First-principles data

Formula & Symmetry & Method & Slope of ln(magnetic moment) vs. ln(volume) & B [GPa] \\
\hline
Ni2Pd9Cu & P4/mmm & DFT-r2SCAN & 1.21 & 176 \\
PtFe2O6 & Pnnm, no. 58 & r2SCAN+U & 0.40 & 107 \\